Computed values

formula & symmetry & method & result \\
\hline
NiPbBi₂ & Pnma, #62 & DFT-PBEsol & density 11.15 g/cm³; energy above the convex hull of competing phases -26 meV atom⁻¹; total DOS at the Fermi energy 0.35 per eV per atom \\
CuAsTe & Pnma, #62 & DFT-r2SCAN & E_form -0.07 eV atom⁻¹ \\
YThRu₂ & Amm2, #38 & DFT-r2SCAN & G-modulus 22 GPa; Young's modulus 62 GPa \\
Gd₂MgB₄O₁₀ & P2₁/c, #14 & DFT-HSE06 & calculated E_g (direct) 6.77 eV \\
BaThAlP₃ & Pnma, #62 & r²SCANh & calculated energy gap 0.97 eV \\
LiCa7La16Sn8O48 & P-1 & DFT-HSE06 & total magnetic moment per atom 0.00 μB/atom \\
trimolybdenum heptaantimonide (Mo₃Sb₇) & Im3̄m, #229 & DFT-r2SCAN & volume per atom 22.3 Å^3/atom \\
PdHg2 & P4/mmm & DFT-r2SCAN & E_form -0.18 eV atom⁻¹ \\